DFT results

r2SCAN+rVV10 run on Hg2SnF6 [P-1] finished: Hg 5d orbital occupancy per atom = 9.9, Hg 5d-band center vs. VBM (occupied states) = -4.52 eV, Sn 5s orbital occupancy per atom = 0.5, Sn 5s-band center vs. VBM (occupied states) = -7.41 eV, Sn 5p orbital occupancy per atom = 0.7, Sn 5p-band center vs. VBM (occupied states) = -4.80 eV
r2SCAN run on WNiRhPt [I-4m2] finished: zz component of the W electric-field-gradient tensor in its principal axis system = -3.90 ×10²¹ V/m², η_Q(W) = 0.00, zz component of the Ni electric-field-gradient tensor in its principal axis system = -3.66 ×10²¹ V/m², η_Q(Ni) = 0.00, magnitude of e²qQ/h at the Ni site = 14.4 MHz, max. NQR freq. (Ni) = 7.18 MHz
HSE06 run on SrAs2 [P21/c, no. 14] finished: calculated minimum vertical gap between the valence and conduction bands = 1.40 eV, calculated energy gap including spin-orbit interaction = 1.07 eV
r2SCAN shifted to the HSE06 gap run on Sr2Fe3O3Se2 [Pbam, no. 55] finished: index of refraction for a-polarized light (589 nm) = 2.44, refractive index n_b at 589 nm = 2.46, refractive index along the c axis at 589 nm = 2.41
r2SCAN run on Cr6GaAl [Pm-3, no. 200] finished: lightness in the CIE L*a*b* color space = 75, a* (CIELAB colour) = -2, b* value = -1, colour coordinate C* (CIELAB) = 2
r2SCAN run on Ni24Pt5 [I-43m] finished: electronic density of states at the Fermi level N(E_F) = 1.20 per eV per atom
r2SCAN+U run on CaCoTe2O8 [Cmmm, no. 65] finished: magnetization M = 0.0 μB per atom
r2SCAN + spin-orbit coupling run on C22H24O8 [P-1] finished: hole-band spin splitting = 0.00 meV, VB spin-splitting coefficient α = 0.00 eV Å, CB spin splitting = 0.00 meV, linear spin-splitting coefficient of the conduction band = 0.00 eV Å